DFT results

Formula & Space group & Functional & Result \\
\hline
RaPb2Br6 & P-31m & hybrid DFT (HSE06) & calculated band gap 4.06 eV \\
Al$_2$LuNi & Cmcm & DFT (r2SCAN) & shortest Ni–Al bond length 2.44 Å; shortest Lu–Ni bond length 2.73 Å \\
Co$_2$GaZn & I4/mmm & DFT (r2SCAN) & volume 11.7 Å^3/atom \\
GeNNi$_2$Sr & Cmcm & DFT (r2SCAN) & volume dependence of the magnetic moment, ∂ln m/∂ln V 2.26; bulk modulus under hydrostatic loading 111 GPa \\
IrLaMgSi$_2$ & I$\bar{4}$m2 & hybrid DFT (HSE06) & calculated band gap 0.00 eV \\
Ag$_3$MgZn$_2$ & P4/mmm & DFT (r2SCAN) & E$_{form}$ -0.10 eV atom⁻¹ \\
CrRhAl2 & Fm-3m & DFT (r2SCAN) & volume 13.7 Å^3/atom \\
BaN$_4$PPa & P2$_1$/m & DFT (r2SCAN) & principal component of the electric field gradient at the phosphorus site -1.41 ×10²¹ V/m²; (V$_{xx}$ − V$_{yy}$)/V$_{zz}$ at the P site 0.53 \\
EuKO$_8$W$_2$ & C2/c & DFT (r2SCAN) & elastic constant C$_{44}$ 54.5 GPa; elastic constant C$_{55}$ 50.1 GPa; elastic constant C$_{66}$ 42.9 GPa; elastic constant C$_{15}$ -1.6 GPa; elastic constant C$_{25}$ 10.8 GPa; elastic constant C$_{35}$ 21.2 GPa \\
Ti4Nb2In2C & I4/mmm & DFT (r2SCAN) & 3d orbital population per Ti atom (occupied states) 2.8; DOS-weighted average of E − E$_F$ over occupied Ti 3d states -1.46 eV; 4d orbital population per Nb atom (occupied states) 4.4; DOS-weighted average of E − E$_F$ over occupied Nb 4d states -1.77 eV; 5s orbital population per In atom (occupied states) 1.1; DOS-weighted average of E − E$_F$ over occupied In 5s states -6.33 eV \\
N$_2$Sr$_6$Te$_3$ & I4/mmm & r2SCAN+rVV10 & hole effective mass in the ab plane 0.95 m_0; m$_h$* along c 3.4 m_0 \\
hexagonal Be₃F₉KZn & P-6c2, hexagonal & DFT (r2SCAN) & size of the Zn NMR quadrupolar coupling C$_Q$ 0.091 MHz; highest nuclear quadrupole resonance frequency of zinc 0.027 MHz; principal component of the electric field gradient at the beryllium site 0.21 ×10²¹ V/m²; (V$_{xx}$ − V$_{yy}$)/V$_{zz}$ at the Be site 0.73; size of the Be NMR quadrupolar coupling C$_Q$ 0.269 MHz; highest nuclear quadrupole resonance frequency of beryllium 0.146 MHz \\
ScHf2Ni4Ge2Si2 & Immm & DFT (r2SCAN) & reflectance (λ = 450 nm) 49 %; reflectance (λ = 550 nm) 47 %; reflectance (λ = 633 nm) 49 %; reflectance (λ = 650 nm) 50 % \\
CuFO$_3$Sb & P$\bar{1}$ & DFT (r2SCAN) & shortest Cu–O bond length 1.84 Å; shortest Sb–O bond length 1.86 Å; shortest Cu–F bond length 2.00 Å \\
Co$_3$EuO$_6$ & C2/m & hybrid DFT (HSE06) & calculated E$_g$ (direct) 2.15 eV \\
Hg$_3$Se$_4$Zn & I$\bar{4}$2m & r2SCAN+rVV10 & absorption cross section per particle volume (C$_{abs}$/V) for a small sphere immersed in water, 400 to 700 nm 9.9 μm²/μm³; absorption cross section per particle volume (C$_{abs}$/V) for a small sphere immersed in water, 700 to 1350 nm 2.5 μm²/μm³ \\
C$_6$H$_6$Cl$_2$KNO$_3$S & P2$_1$/c & r2SCAN+rVV10 & m$_h$* (DOS) 18 m_0; valence band effective density of states N$_v$ at room temperature 1.9e+21 per cm³; energy offset between the first and second valence bands 0.00 eV \\
K3Sb(NO3)3F3 & Cmc21 & DFT (r2SCAN) & 3p orbital population per K atom (occupied states) 6.0; K 3p-band center vs. VBM (occupied states) -11.37 eV; 5s orbital population per Sb atom (occupied states) 1.6; Sb 5s-band center vs. VBM (occupied states) -5.66 eV; 5p orbital population per Sb atom (occupied states) 1.3; Sb 5p-band center vs. VBM (occupied states) -3.92 eV \\
AgAuCr$_2$Se$_4$ & P$\bar{6}$m2 & DFT (r2SCAN) & electron DOS effective mass 2.6 m_0; effective conduction band density of states (300 K) 1e+20 per cm³; spacing of the two lowest conduction bands in the spin channel of the CBM 0.69 eV; hole mass 0.74 m_0; m$_h$* (DOS) 1.1 m_0; valence band effective density of states N$_v$ at room temperature 2.9e+19 per cm³ \\
AuBaS$_3$Y & Cmcm & hybrid DFT (HSE06) & calculated band gap 2.48 eV \\
F$_8$Na$_2$Rh & C2/m & DFT (r2SCAN) & magnetic moment 0.00 Bohr magnetons per atom \\
Nb$_5$Pt$_2$Ta$_4$ & C2/m & DFT (r2SCAN) & interband part of Im ε(ω) at a photon energy of 0.5 eV 140; interband part of Im ε(ω) at a photon energy of 0.75 eV 94; interband part of Im ε(ω) at a photon energy of 1 eV 70; interband part of Im ε(ω) at a photon energy of 1.25 eV 51; interband part of Im ε(ω) at a photon energy of 1.5 eV 40; interband part of Im ε(ω) at a photon energy of 2 eV 28 \\
C14 Ni$_3$SiW$_2$ & - & DFT (r2SCAN) & E$_{form}$ -0.30 eV atom⁻¹ \\
AsGdTe & Pnma & r2SCAN+rVV10 & CBM effective mass 0.25 m_0 \\